Task: estimate the r²SCAN result for Mg at the Σ13 (431)[-111] STGB in bcc Mo (one impurity atom per 1.01 nm²) (remark: only its sign was checked against measurements).
Answer: Rice-Wang change in the work of separation per solute atom (negative if embrittling) (solute left where the cleavage finds it) -0.89 eV and change in the work of separation per area (solute left where the cleavage finds it) -0.14 J/m²

Q: What does GGA-PBEsol give for As replacing Si at the commensurate interface of B20 CoSi(001) with O-terminated α-quartz SiO2(0001) (1 solute per 1.54 nm², 8:7 surface unit cell match, twist angle 0°, SiO2 strain 2.9% and 1.8%) (remark: the same calculation in r2SCAN missed its lab check; an idealized interface, with no sites tried inside the SiO2; the partner has distorted; the host has moments that may be an artifact; the interface was relaxed in a higher electronic state; the conductor would break within itself first; the fracture surfaces are metastable; the bare oxygen-rich face may have a lower form)?
A: The Rice-Wang change in the work of separation per solute atom (negative if embrittling) (solute on the CoSi fracture surface) is -1.38 eV.

Task: estimate the RPBE result for Ti at the coincidence-lattice interface between Cu(111) and Si-terminated 3C-SiC(111) (1 solute per 0.72 nm², 13:9 surface unit cell match, twist angle 13.9°, SiC strain -1.4% and -1.4%) (remark: the same calculation in r2SCAN missed its lab check; an idealized interface, with no sites tried inside the SiC; the conductor would break within itself first; includes a transfer of charge that parted faces wouldn't have).
Answer: Rice-Wang change in the work of separation per solute atom (negative if embrittling) (solute on the SiC fracture surface) 0.56 eV

Q: What does RPBE give for an interstitial C atom at the TiN(111)/Al3Sc(111) coincidence interface with N termination on the TiN side (1 solute per 0.87 nm², 1:4 surface unit cell match, twist angle 0°, TiN strain -3.4% and -3.4%) (remark: the same calculation in r2SCAN missed its lab check; an idealized interface, with no sites tried inside the TiN; the conductor would break within itself first)?
A: The Rice-Wang change in the work of separation per solute atom (negative if embrittling) (solute on the Al3Sc fracture surface) is -0.68 eV.

Q: What does GGA-PBEsol give for Ta at the Σ3 (111)[1-10] symmetric tilt grain boundary in fcc Cu (one solute atom per 0.66 nm²) (remark: only its sign in r2SCAN was checked against measurements)?
A: The Rice-Wang change in the work of separation per solute atom (negative if embrittling) (solute at its most stable site on either fracture surface) is -0.03 eV.

Q: What does r²SCAN give for Zn segregated at the Σ5 (210)[001] symmetric tilt grain boundary in fcc Ir (one impurity atom per 0.83 nm²) (remark: only its sign was checked against measurements; the fracture surfaces are metastable)?
A: The Rice-Wang change in the work of separation per solute atom (negative if embrittling) (solute at its most stable site on either fracture surface) is -1.19 eV and the change in the work of separation per area (solute at its most stable site on either fracture surface) is -0.23 J/m².

Q: What does r²SCAN give for S substituting for Si at the coincidence interface of Si-terminated CoSi2(111) with bcc Ta(110) (interfacial solute density of one atom per 1.22 nm², 5:8 surface cells in coincidence at 24.7°, tantalum layer strained by 0.5% and -1.5%) (remark: this method missed its lab check; an idealized interface, with no sites tried inside the Ta; the conductor would break within itself first)?
A: The Rice-Wang change in the work of separation per solute atom (negative if embrittling) (solute on the CoSi2 fracture surface) is -1.08 eV and the change in the work of separation per area (solute on the CoSi2 fracture surface) is -0.14 J/m².

Task: estimate the GGA-PBEsol result for S at the coincidence boundary between Rh (111) and hexagonal wurtzite AlN (000-1) terminated by N (1 solute per 0.75 nm², 4:3 surface unit cell match, twist angle 30°, AlN strain -0.1% and -0.1%) (remark: the same calculation in r2SCAN missed its lab check; an idealized interface, with no sites tried inside the AlN).
Answer: Rice-Wang change in the work of separation per solute atom (negative if embrittling) (solute on the Rh fracture surface) -1.82 eV

Task: estimate the GGA-PBEsol result for the B interstitial at the (113) twin boundary of C54-type TiSi2 (0.72 nm² of boundary area per solute atom, cell axes in order of increasing length a, b, c) (remark: not checked against measurements; the fracture surfaces are metastable).
Answer: Rice-Wang change in the work of separation per solute atom (negative if embrittling) (solute at its most stable site on either fracture surface) -0.45 eV

Q: What does GGA-PBEsol give for Ti at the Σ11 (113)[1-10] symmetric tilt grain boundary of fcc Rh (one impurity atom per 0.84 nm²) (remark: only its sign in r2SCAN was checked against measurements)?
A: The Rice-Wang change in the work of separation per solute atom (negative if embrittling) (solute left where the cleavage finds it) is 0.06 eV.

Q: What does GGA-PBEsol give for B substituting for Si at the (114)[1-10] symmetric tilt grain boundary in C11b WSi2 (one solute atom per 0.82 nm²) (remark: not checked against measurements)?
A: The Rice-Wang change in the work of separation per solute atom (negative if embrittling) (solute left where the cleavage finds it) is 0.51 eV.

Q: What does RPBE give for S at the coincidence-lattice interface between Ir(111) and Si-terminated 3C-SiC(111) (1 solute per 0.77 nm², 4:3 surface unit cell match, twist angle 30°, SiC strain 1.9% and 1.9%) (remark: the same calculation in r2SCAN missed its lab check; an idealized interface, with no sites tried inside the SiC; the conductor would break within itself first; includes a transfer of charge that parted faces wouldn't have)?
A: The Rice-Wang change in the work of separation per solute atom (negative if embrittling) (solute on the SiC fracture surface) is -3.73 eV.

Q: What does r²SCAN+rVV10 give for interstitial O at the coincidence interface of C54 TiSi2(001) with two sheets of graphene (one solute atom per 0.59 nm², matched at 1:4 surface cells, rotated by 0.1°, graphene strained by -2.8% and -3.4%, with a the shortest axis and c the longest) (remark: the same calculation in r2SCAN missed its lab check; an idealized interface, with no sites tried inside the graphene)?
A: The Rice-Wang change in the work of separation per solute atom (negative if embrittling) (solute on the TiSi2 fracture surface) is -0.19 eV and the change in the work of separation per area (solute on the TiSi2 fracture surface) is -0.05 J/m².

Q: What does GGA-PBEsol give for silver impurity at the (11-21)[1-100] symmetric tilt boundary in hexagonal close-packed ruthenium (one impurity atom per 0.84 nm²) (remark: only its sign in r2SCAN was checked against measurements)?
A: The Rice-Wang change in the work of separation per solute atom (negative if embrittling) (solute at its most stable site on either fracture surface) is -2.01 eV.

Q: What does r²SCAN give for interstitial H at the metastable form of the coincidence interface of Si-terminated NiSi2(111) with N-terminated TiN(111) (1 solute per 0.88 nm², 7:12 surface unit cell match, twist angle 10.9°, TiN strain -2.8% and -2.8%) (remark: this method missed its lab check; an idealized interface, with no sites tried inside the TiN; the clean interface may be only metastable; the conductor would break within itself first; the fracture surfaces are metastable)?
A: The Rice-Wang change in the work of separation per solute atom (negative if embrittling) (solute on the NiSi2 fracture surface) is -0.46 eV and the change in the work of separation per area (solute on the NiSi2 fracture surface) is -0.08 J/m².

Q: What does GGA-PBEsol give for the S atom at the coherent Ir/Ru interface with Ir(111) ∥ Ru(0001) (interfacial solute density of one atom per 0.77 nm², 1:1 surface cells in coincidence at 0°, ruthenium layer strained by 0.5% and 0.5%) (remark: the same calculation in r2SCAN missed its lab check; an idealized interface, with no sites tried inside the Ru; the conductor would break within itself first)?
A: The Rice-Wang change in the work of separation per solute atom (negative if embrittling) (solute on the Ir fracture surface) is -4.56 eV.

Q: What does r²SCAN give for Co at the Rh(111)/TaN(0001) coincidence interface with Ta-terminated WC-type TaN (1 solute per 1.00 nm², 16:13 surface unit cell match, twist angle 13.9°, TaN strain 1.5% and 1.5%) (remark: this method missed its lab check; an idealized interface, with no sites tried inside the TaN; the host has moments that may be an artifact; the conductor would break within itself first)?
A: The Rice-Wang change in the work of separation per solute atom (negative if embrittling) (solute on the TaN fracture surface) is -0.19 eV and the change in the work of separation per area (solute on the TaN fracture surface) is -0.03 J/m².

Task: estimate the r²SCAN result for Cu in the symmetric tilt Σ3(111)/[1-10] GB of fcc Al (one impurity atom per 0.83 nm²) (remark: only its sign was checked against measurements).
Answer: Rice-Wang change in the work of separation per solute atom (negative if embrittling) (solute at its most stable site on either fracture surface) 0.03 eV and change in the work of separation per area (solute at its most stable site on either fracture surface) 0.01 J/m²

Q: What does RPBE give for N at the coincidence interface of Mo(110) with N-terminated wurtzite AlN(000-1) (1 solute per 0.84 nm², 6:5 surface unit cell match, twist angle 19.5°, AlN strain 1.4% and -0.6%) (remark: the same calculation in r2SCAN missed its lab check; an idealized interface, with no sites tried inside the AlN; includes a transfer of charge that parted faces wouldn't have)?
A: The Rice-Wang change in the work of separation per solute atom (negative if embrittling) (solute on the AlN fracture surface) is -0.08 eV.

Task: estimate the r²SCAN result for Si substituting for Ni at the coincidence interface of NiAl(110) with Si-terminated 3C-SiC(111) (1 solute per 1.16 nm², 10:14 surface unit cell match, twist angle 10.9°, SiC strain 1.4% and -0.6%) (remark: this method missed its lab check; an idealized interface, with no sites tried inside the SiC; includes a transfer of charge that parted faces wouldn't have).
Answer: Rice-Wang change in the work of separation per solute atom (negative if embrittling) (solute on the SiC fracture surface) -0.71 eV and change in the work of separation per area (solute on the SiC fracture surface) -0.10 J/m²

Task: estimate the GGA-PBEsol result for Zn substitution for Al at the (112)[1-10] symmetric tilt GB in CuAl2 (θ phase) (one impurity atom per 0.83 nm²) (remark: not checked against measurements; the fracture surfaces are metastable).
Answer: Rice-Wang change in the work of separation per solute atom (negative if embrittling) (solute left where the cleavage finds it) -0.07 eV

Task: estimate the GGA-PBEsol result for Cl substituting for Co at the Σ11 (113)[1-10] symmetric tilt grain boundary in fluorite CoSi2 (one solute atom per 0.94 nm²) (remark: not checked against measurements; the fracture surfaces are metastable).
Answer: Rice-Wang change in the work of separation per solute atom (negative if embrittling) (solute left where the cleavage finds it) -3.38 eV

Task: estimate the RPBE result for Cl at the coincidence interface of Ir(111) with bcc Ta(110) (interfacial solute density of one atom per 0.77 nm², 6:5 surface cells in coincidence at 19.5°, tantalum layer strained by 0.8% and -1.3%) (remark: the same calculation in r2SCAN missed its lab check; an idealized interface, with no sites tried inside the Ta; the conductor would break within itself first).
Answer: Rice-Wang change in the work of separation per solute atom (negative if embrittling) (solute on the Ir fracture surface) -4.17 eV

Task: estimate the GGA-PBEsol result for Cu substituting for Al at the metastable form of the coincidence interface of RuAl(110) with O-terminated α-quartz SiO2(0001) (one solute atom per 1.26 nm², matched at 10:6 surface cells, rotated by 0°, SiO2 strained by 1.1% and -1%) (remark: the same calculation in r2SCAN missed its lab check; an idealized interface, with no sites tried inside the SiO2; the partner has distorted; the clean interface may be only metastable; the interface was relaxed in a higher electronic state; the conductor would break within itself first; the fracture surfaces are metastable; the bare oxygen-rich face may have a lower form).
Answer: Rice-Wang change in the work of separation per solute atom (negative if embrittling) (solute on the RuAl fracture surface) -0.62 eV